DFT results

r2SCAN meta-GGA gives InZnNa2F8 (P2/m) an electron occupation of the 3d subshell per zinc atom of 9.7, a Zn 3d-band center vs. VBM (occupied states) of -4.44 eV, an electron occupation of the 5s subshell per indium atom of 0.4, an In 5s-band center vs. VBM (occupied states) of -3.72 eV, an electron occupation of the 5p subshell per indium atom of 0.5 and an In 5p-band center vs. VBM (occupied states) of -2.10 eV.
r2SCAN meta-GGA gives SnAg3Cl2F6 (C2/m) a d_NN(Sn–F) of 1.97 Å, a d_NN(Ag–F) of 2.44 Å and a d_NN(Ag–Cl) of 2.47 Å.